Computed values

Within PBEsol, Be$_4$Mg$_2$PN$_3$ in Cm, monoclinic is found to have a formation energy referenced to the P-3m1 phases of MgBe$_2$N$_2$ and MgBe$_2$P$_2$ of 203.9 meV per atom.